DFT results

DFT (r2SCAN) gives a (110)-oriented zinc-blende copper(I) chloride surface (F-43m) (terminated by a half-occupied layer of CuCl, with CuCl beneath, from the bulk band edges) an electron affinity of 4.2 eV.